Calculated properties

At the PBEsol level, the Cu₄Ni₂Sc(1 0 1) surface [I4/mmm, tetragonal] (7.4 Å thick film) shows a surface energy σ of 2.0 J m⁻². At the HSE06 level, the Al₂ZnBa₂(0 1 0) surface [Immm, orthorhombic] (10.3 Å thick film) (remark: doubtful: it includes the strain energy of another functional's geometry) shows a surface energy σ of 0.7 J m⁻². According to PET-MAD-S 1.6 (machine-learned potential), the Rh₃Nb₂Mg(1 0 1) surface [P4/mmm, tetragonal] (11.2 Å thick film) has a surface energy σ of 2.2 J m⁻². According to PBEsol, the (0001) surface of Ta5Mo2 [R-3m] (13.0 Å film) has a surface energy σ of 3.5 J m⁻².